Computed values

| formula | case | theory | remark | shortest pseudocubic lattice parameter [Å] | b_pc (a_pc ≤ b_pc ≤ c_pc) [Å] | longest cell edge in the pseudocubic setting [Å] |
|---|---|---|---|---|---|---|
| Pca2₁ HfO2 with 6.25% Ba on cation sites, compensated by vacancies on 3.12% of O sites | coherent with the (001) plane of the polar phase at +2% biaxial strain, in its own most stable orientation, one SQS supercell (Hf30Ba2O62) | r²SCAN+rVV10 | not checked against measurements | 4.974 | 5.114 | 5.384 |
| Pca2₁ ZrO2 with 3.12% Zn on cation sites, compensated by vacancies on 1.56% of O sites | coherent with the (111) plane of the polar phase at -2% biaxial strain, in its own most stable orientation, one SQS supercell (Zr31ZnO63) | r²SCAN+rVV10 | not checked against measurements | 5.028 | 5.061 | 5.222 |
| Ge:Hf0.25Zr0.75O2 in the antipolar Pbca phase, 3.12 cation% Ge | relaxed lattice parameters and positions (zero stress), one Zr24Hf7GeO64 SQS, no configurational averaging | r²SCAN+rVV10 | not checked against measurements | 5.018 | 5.067 | 5.237 |
| Pca2₁ HfO2 with 6.25% Gd on cation sites, compensated by vacancies on 1.56% of O sites | coherent with the (001) plane of the polar phase at -1% biaxial strain, in its own most stable orientation, one SQS supercell (Hf30Gd2O63) | DFT (r2SCAN) | not checked against measurements | 4.999 | 5.125 | 5.214 |
| polar orthorhombic (Pca21) ZrO2 with Al on 6.25% of the cation sites and Ta on 6.25% of the cation sites | coherent with the (001) plane of the polar phase at -2% biaxial strain, in its own most stable orientation, one SQS supercell (Zr28Al2Ta2O64) | DFT (PBEsol) | not checked against measurements | 4.912 | 5.152 | 5.269 |
| HfO2 in the tetragonal P42/nmc structure with S substituted on 3.12% of the anion sites | no external stress, supercell composition Hf32O62S2 | r²SCAN+rVV10 | not checked against measurements; the tetragonal cell is distorted, and is tetragonal only on average | 5.107 | 5.114 | 5.200 |
| non-polar Pbcn phase of HfO2 with 12.5% of the cations replaced by La and 3.12% of the O sites vacant for charge compensation | coherent with the (001) plane of the polar phase at -2% biaxial strain, in its own most stable orientation, one SQS supercell (Hf28La4O62) | r²SCAN+rVV10 | not checked against measurements | 4.992 | 5.163 | 5.545 |
| polar Pca2₁ phase of HfO2 with 6.25 cat.% Ti | coherent with the (001) plane of the polar phase at +1% biaxial strain, in its own most stable orientation, one SQS supercell (Hf30Ti2O64) | DFT (r2SCAN) | not checked against measurements | 4.994 | 5.061 | 5.295 |
| antipolar orthorhombic Pbca Hf0.5Zr0.5O2 with cation fractions of 6.25% magnesium and 12.5% niobium | relaxed lattice parameters and positions (zero stress), one Hf13Zr13Nb4Mg2O64 SQS, no configurational averaging | DFT (r2SCAN) | not checked against measurements | 4.999 | 5.061 | 5.225 |
| polar orthorhombic (Pca21) HfO2 with La on 6.25% of the cation sites and compensating vacancies on 1.56% of the O sites | clamped to the polar phase's (001) plane at -2% biaxial strain, in its own lowest orientation, one quasi-random Hf30La2O63 cell | DFT-LDA | not checked against measurements | 4.903 | 5.107 | 5.232 |
| Pca2₁ Hf0.5Zr0.5O2 with 6.25% Al on cation sites, compensated by vacancies on 1.56% of O sites | coherent with the (001) plane of the polar phase at +1% biaxial strain, in its own most stable orientation, one SQS supercell (Hf15Zr15Al2O63) | DFT (PBEsol) | not checked against measurements | 4.990 | 5.065 | 5.283 |
| Pca2₁ ZrO2 with 12.5% Gd on cation sites, compensated by vacancies on 3.12% of O sites | coherent with the (111) plane of the polar phase at +2% biaxial strain, in its own most stable orientation, one SQS supercell (Zr28Gd4O62) | DFT (r2SCAN) | not checked against measurements; the best-oriented polar phase is strongly distorted | 5.169 | 5.208 | 5.346 |
| Ho-doped antipolar orthorhombic Pbca HfO2 with 6.25% Ho on the cation sites and 1.56% charge-compensating O vacancies on the O sites | relaxed lattice parameters and positions (zero stress), one Hf30Ho2O63 SQS, no configurational averaging | r²SCAN+rVV10 | not checked against measurements | 5.023 | 5.068 | 5.235 |
| tetragonal (P42/nmc) HfO2 with Ca on 3.12% of the cation sites and Mo on 3.12% of the cation sites | stress-free, one quasi-random Hf30CaMoO64 cell | hybrid DFT (HSE06) | not checked against measurements; the tetragonal cell is distorted, and is tetragonal only on average | 5.078 | 5.080 | 5.205 |
| Si-Ce co-doped Pbcn Hf0.5Zr0.5O2 (3.12 cat.% Si, 3.12 cat.% Ce) | relaxed lattice parameters and positions (zero stress), one Hf15Zr15SiCeO64 SQS, no configurational averaging | DFT (PBEsol) | not checked against measurements | 4.949 | 5.177 | 5.649 |
| antipolar orthorhombic (Pbca) Hf0.5Zr0.5O2 with Sc on 12.5% of the cation sites and compensating vacancies on 3.12% of the O sites | clamped to the polar phase's (001) plane at 0% biaxial strain, in its own lowest orientation, one quasi-random Hf14Zr14Sc4O62 cell | DFT-LDA | not checked against measurements | 5.006 | 5.034 | 5.142 |
| antipolar orthorhombic (Pbca) ZrO2 with Sn on 6.25% of the cation sites | clamped to the polar phase's (001) plane at +2% biaxial strain, in its own lowest orientation, one quasi-random Zr30Sn2O64 cell | r²SCAN+rVV10 | not checked against measurements | 4.946 | 5.158 | 5.381 |
| tetragonal Hf0.75Zr0.25O2:Ge (P42/nmc, Ge at 6.25% of cations) | relaxed lattice parameters and positions (zero stress), one Hf23Zr7Ge2O64 SQS, no configurational averaging | DFT (r2SCAN) | not checked against measurements | 5.058 | 5.063 | 5.221 |
| strontium-doped tetragonal ZrO2 (P42/nmc), 3.12% of cation sites, with O vacancies on 1.56% (compensating) plus 1.56% (uncompensated) of O sites | relaxed lattice parameters and positions (zero stress), one Zr31SrO62 SQS, no configurational averaging | r²SCAN+rVV10 | not checked against measurements | 5.100 | 5.100 | 5.191 |
| Al-doped antipolar orthorhombic Pbca Hf0.75Zr0.25O2 with 12.5% Al on the cation sites and 3.12% charge-compensating O vacancies on the O sites | relaxed lattice parameters and positions (zero stress), one Hf21Zr7Al4O62 SQS, no configurational averaging | DFT (PBEsol) | not checked against measurements | 4.997 | 5.062 | 5.158 |
| Lu-doped antipolar orthorhombic Pbca HfO2 with 6.25% Lu on the cation sites and 1.56% charge-compensating O vacancies on the O sites | coherent with the (111) plane of the polar phase at -2% biaxial strain, in its own most stable orientation, one SQS supercell (Hf30Lu2O63) | DFT (PBEsol) | not checked against measurements | 4.966 | 5.038 | 5.188 |
| Nd-doped, O-deficient tetragonal ZrO2 (P42/nmc) with Nd on 6.25% of cation sites and compensating vacancies on 1.56% of O sites | coherent with the (001) plane of the polar phase at 0% biaxial strain, in its own most stable orientation, one SQS supercell (Zr30Nd2O63) | DFT-LDA | not checked against measurements | 5.039 | 5.056 | 5.234 |
| Ca-doped, O-deficient tetragonal Hf0.25Zr0.75O2 (P42/nmc) with Ca on 6.25% of cation sites and compensating vacancies on 3.12% of O sites | relaxed lattice parameters and positions (zero stress), one Zr23Hf7Ca2O62 SQS, no configurational averaging | DFT (PBEsol) | not checked against measurements; the tetragonal cell is distorted, and is tetragonal only on average | 5.100 | 5.104 | 5.146 |
| antipolar orthorhombic Pbca Hf0.5Zr0.5O2 with cation fractions of 6.25% lanthanum and 6.25% tantalum | coherent with the (001) plane of the polar phase at -2% biaxial strain, in its own most stable orientation, one SQS supercell (Hf14Zr14La2Ta2O64) | DFT (r2SCAN) | not checked against measurements | 4.987 | 5.185 | 5.274 |
| antipolar orthorhombic Pbca HfO2 with cation fractions of 12.5% yttrium and 6.25% tungsten | relaxed lattice parameters and positions (zero stress), one Hf26Y4W2O64 SQS, no configurational averaging | DFT (PBEsol) | not checked against measurements | 5.023 | 5.076 | 5.240 |
| P21/c HfO2 with 9.38% of the cations replaced by Al and 9.38% by V | relaxed lattice parameters and positions (zero stress), one Hf26Al3V3O64 SQS, no configurational averaging | r²SCAN+rVV10 | not checked against measurements | 5.045 | 5.057 | 5.318 |
| Mg+Ta co-substituted Hf0.5Zr0.5O2 with the tetragonal P42/nmc structure (cation-site fractions: 3.12% Mg, 6.25% Ta) | relaxed lattice parameters and positions (zero stress), one Zr15Hf14Ta2MgO64 SQS, no configurational averaging | DFT (r2SCAN) | not checked against measurements | 5.067 | 5.071 | 5.222 |
| Pca2₁ HfO2 with 12.5% Y on cation sites, compensated by vacancies on 3.12% of O sites | coherent with the (111) plane of the polar phase at +2% biaxial strain, in its own most stable orientation, one SQS supercell (Hf28Y4O62) | r²SCAN+rVV10 | not checked against measurements | 5.104 | 5.134 | 5.272 |
| antipolar orthorhombic Pbca ZrO2 with cation fractions of 6.25% yttrium and 3.12% tungsten | relaxed lattice parameters and positions (zero stress), one Zr29Y2WO64 SQS, no configurational averaging | r²SCAN+rVV10 | not checked against measurements | 5.044 | 5.095 | 5.266 |
| tetragonal (P42/nmc) Hf0.75Zr0.25O2 with Si on 3.12% of the cation sites | stress-free, one quasi-random Hf23Zr8SiO64 cell | DFT (r2SCAN) | not checked against measurements; the tetragonal cell is distorted, and is tetragonal only on average | 5.063 | 5.078 | 5.224 |
| P21/c-phase Hf0.5Zr0.5O2 with 6.25% of the cation sites taken by Sc and 3.12% of the anion sites taken by Cl | relaxed lattice parameters and positions (zero stress), one Hf15Zr15Sc2O62Cl2 SQS, no configurational averaging | r²SCAN+rVV10 | not checked against measurements | 5.121 | 5.243 | 5.251 |
| In-doped antipolar orthorhombic Pbca HfO2 with 6.25% In on the cation sites and 1.56% charge-compensating O vacancies on the O sites | coherent with the (001) plane of the polar phase at +2% biaxial strain, in its own most stable orientation, one SQS supercell (Hf30In2O63) | DFT-LDA | not checked against measurements | 4.885 | 5.087 | 5.287 |